- Si (Fd-3m) with N on 1.85% of the Si sites (9.2×10²⁰ cm⁻³), periodic array of neutral dopants, at the undoped r2SCAN lattice, site symmetry 3m, no spin-orbit coupling: TASK on r2SCAN geometries (remark: not checked against measurements; another form is close in energy, and other methods may prefer it) calculated average minority-spin in-gap impurity band energy relative to the VBM 0.99 eV, calculated E_min − E_V for the minority-spin impurity band in the band gap 0.34 eV, calculated minority-spin in-gap impurity band maximum above the valence band edge 1.29 eV, electron filling of the in-gap impurity band (minority spin) 0.0 %, in-gap IB weight on N (minority spin, ↓) 13 %, contribution of the atoms neighboring N to the minority-spin in-gap impurity band 35 %
- 3C-SiC (space group F-43m) doped with 1.5×10²¹ cm⁻³ B occupying 3.12% of the C sites, periodic array of neutral dopants, at the undoped r2SCAN lattice, no spin-orbit coupling: HSE06 on r2SCAN geometries (remark: not checked against measurements; its carriers are neither clearly free nor bound; the valence band edge is ill-defined) calculated average minority-spin in-gap impurity band energy relative to the VBM 0.33 eV, calculated E_min − E_V for the minority-spin impurity band in the band gap 0.03 eV, calculated minority-spin in-gap impurity band maximum above the valence band edge 0.47 eV, electron filling of the in-gap impurity band (minority spin) 50 %, in-gap IB weight on B (minority spin, ↓) 18 %, contribution of the atoms neighboring B to the minority-spin in-gap impurity band 18 %
- 3C-SiC (F-43m) with B on 3.7% of the C sites (1.8×10²¹ cm⁻³), periodic array of neutral dopants, at the undoped r2SCAN lattice, no spin-orbit coupling: HSE06 on r2SCAN geometries (remark: not checked against measurements; its carriers are neither clearly free nor bound; the valence band edge is ill-defined) calculated average minority-spin in-gap impurity band energy relative to the VBM 0.47 eV, calculated E_min − E_V for the minority-spin impurity band in the band gap -0.02 eV, calculated minority-spin in-gap impurity band maximum above the valence band edge 0.72 eV, electron filling of the in-gap impurity band (minority spin) 56 %, in-gap IB weight on B (minority spin, ↓) 22 %, contribution of the atoms neighboring B to the minority-spin in-gap impurity band 21 %